K3Fe2O4 (Fdd2)
functional: DFT-HSE06
calculated smallest direct gap: 2.36 eV

C20H16 (P-1)
functional: DFT-HSE06
calculated smallest direct gap: 3.71 eV
calculated E_g (with SOC): 3.71 eV